Computed values

1. CH3CHCO/Co(0001) adsorption system: rev-vdW-DF2 shortest bond from adsorbate C to surface Co 1.92 Å, shortest bond from adsorbate O to surface Co 1.96 Å, longest C-H bond length within the adsorbate 1.12 Å, longest C-C bond length within the adsorbate 1.51 Å, C-O bond length within the adsorbate 1.29 Å